* tetragonal ZnPd8Mg2 in P4/mmm, no. 123: r²SCAN Pd-4d N(E_F) per eV per Pd atom 0.92, Zn-3d N(E_F) per eV per Zn atom 0.005
* cubic GaTi3H in Pm-3m, no. 221: r²SCAN Ti-3d N(E_F) per eV per Ti atom 1.12, Ga-4s N(E_F) per eV per Ga atom 0.007, Ga-4p N(E_F) per eV per Ga atom 0.25, H-1s N(E_F) per eV per H atom 0.005